## triclinic GaSeS (P1)
HSE06 results
remark: doubtful: it includes the strain energy of another functional's geometry
heat of formation: -0.5 eV per atom

## rhombohedral AgTaO3 (R-3c)
HSE06@PBE results
theoretical width of the largest electronic gap close to EF: 3.859 eV
theoretical E_gap (HOMO-LUMO): 3.859 eV